Simulation summary

## CuZnRhO4 (Imma)
r²SCAN results
vibrational contribution to the free energy at 50 K: 67 meV atom⁻¹
vibrational contribution to the free energy at 100 K: 66 meV atom⁻¹
vibrational contribution to the free energy at 200 K: 58 meV atom⁻¹
vibrational contribution to the free energy at 298 K: 43 meV atom⁻¹
vibrational contribution to the free energy at 600 K: -38 meV atom⁻¹
vibrational contribution to the free energy at 1000 K: -202 meV atom⁻¹

## potassium tetrabromoindate (Pnna, #52)
r2SCAN+rVV10 results
vibrational contribution to the free energy at 50 K: 16 meV atom⁻¹
vibrational contribution to the free energy at 100 K: 7 meV atom⁻¹
vibrational contribution to the free energy at 200 K: -27 meV atom⁻¹
vibrational contribution to the free energy at 298 K: -73 meV atom⁻¹
vibrational contribution to the free energy at 600 K: -257 meV atom⁻¹
vibrational contribution to the free energy at 1000 K: -561 meV atom⁻¹

## FeCo2GeO6 (R3, #146)
r2SCAN+U results
vibrational contribution to the free energy at 50 K: 75 meV atom⁻¹
vibrational contribution to the free energy at 100 K: 74 meV atom⁻¹
vibrational contribution to the free energy at 200 K: 68 meV atom⁻¹
vibrational contribution to the free energy at 298 K: 56 meV atom⁻¹
vibrational contribution to the free energy at 600 K: -17 meV atom⁻¹
vibrational contribution to the free energy at 1000 K: -167 meV atom⁻¹

## calcium yttrium silver selenide (Ca2YAgSe4) (P2/m, #10)
r2SCAN+rVV10 results
vibrational contribution to the free energy at 50 K: 23 meV atom⁻¹
vibrational contribution to the free energy at 100 K: 17 meV atom⁻¹
vibrational contribution to the free energy at 200 K: -7 meV atom⁻¹
vibrational contribution to the free energy at 298 K: -44 meV atom⁻¹
vibrational contribution to the free energy at 600 K: -199 meV atom⁻¹
vibrational contribution to the free energy at 1000 K: -464 meV atom⁻¹

## Au7P10I (P-31m)
r²SCAN results
vibrational contribution to the free energy at 50 K: 40 meV atom⁻¹
vibrational contribution to the free energy at 100 K: 35 meV atom⁻¹
vibrational contribution to the free energy at 200 K: 14 meV atom⁻¹
vibrational contribution to the free energy at 298 K: -16 meV atom⁻¹
vibrational contribution to the free energy at 600 K: -150 meV atom⁻¹
vibrational contribution to the free energy at 1000 K: -385 meV atom⁻¹

## Ba5Al5Pb intermetallic (P-6m2, #187)
r²SCAN results
vibrational contribution to the free energy at 50 K: 22 meV atom⁻¹
vibrational contribution to the free energy at 100 K: 15 meV atom⁻¹
vibrational contribution to the free energy at 200 K: -13 meV atom⁻¹
vibrational contribution to the free energy at 298 K: -52 meV atom⁻¹
vibrational contribution to the free energy at 600 K: -215 meV atom⁻¹
vibrational contribution to the free energy at 1000 K: -492 meV atom⁻¹

## zabuyelite (dilithium carbonate) (C2/c, #15)
r²SCAN results
vibrational contribution to the free energy at 50 K: 105 meV atom⁻¹
vibrational contribution to the free energy at 100 K: 104 meV atom⁻¹
vibrational contribution to the free energy at 200 K: 98 meV atom⁻¹
vibrational contribution to the free energy at 298 K: 86 meV atom⁻¹
vibrational contribution to the free energy at 600 K: 20 meV atom⁻¹
vibrational contribution to the free energy at 1000 K: -116 meV atom⁻¹

## Ba6Mg7F26 (Immm)
r²SCAN results
vibrational contribution to the free energy at 50 K: 48 meV atom⁻¹
vibrational contribution to the free energy at 100 K: 46 meV atom⁻¹
vibrational contribution to the free energy at 200 K: 32 meV atom⁻¹
vibrational contribution to the free energy at 298 K: 10 meV atom⁻¹
vibrational contribution to the free energy at 600 K: -97 meV atom⁻¹
vibrational contribution to the free energy at 1000 K: -298 meV atom⁻¹

## SbAsTeSe2 (R3m, #160)
r2SCAN+rVV10 results
vibrational contribution to the free energy at 50 K: 19 meV atom⁻¹
vibrational contribution to the free energy at 100 K: 12 meV atom⁻¹
vibrational contribution to the free energy at 200 K: -17 meV atom⁻¹
vibrational contribution to the free energy at 298 K: -57 meV atom⁻¹
vibrational contribution to the free energy at 600 K: -224 meV atom⁻¹
vibrational contribution to the free energy at 1000 K: -506 meV atom⁻¹

## Pr2ThS5 (Pnma)
r²SCAN results
vibrational contribution to the free energy at 50 K: 33 meV atom⁻¹
vibrational contribution to the free energy at 100 K: 29 meV atom⁻¹
vibrational contribution to the free energy at 200 K: 11 meV atom⁻¹
vibrational contribution to the free energy at 298 K: -18 meV atom⁻¹
vibrational contribution to the free energy at 600 K: -148 meV atom⁻¹
vibrational contribution to the free energy at 1000 K: -381 meV atom⁻¹

## sodium barium tantalum oxide (NaBa3TaO6) (R-3c, #167)
r²SCAN results
vibrational contribution to the free energy at 50 K: 48 meV atom⁻¹
vibrational contribution to the free energy at 100 K: 45 meV atom⁻¹
vibrational contribution to the free energy at 200 K: 30 meV atom⁻¹
vibrational contribution to the free energy at 298 K: 7 meV atom⁻¹
vibrational contribution to the free energy at 600 K: -104 meV atom⁻¹
vibrational contribution to the free energy at 1000 K: -310 meV atom⁻¹

## CoSbS3 (Pnma, #62)
r²SCAN results
vibrational contribution to the free energy at 50 K: 42 meV atom⁻¹
vibrational contribution to the free energy at 100 K: 39 meV atom⁻¹
vibrational contribution to the free energy at 200 K: 25 meV atom⁻¹
vibrational contribution to the free energy at 298 K: 1 meV atom⁻¹
vibrational contribution to the free energy at 600 K: -114 meV atom⁻¹
vibrational contribution to the free energy at 1000 K: -325 meV atom⁻¹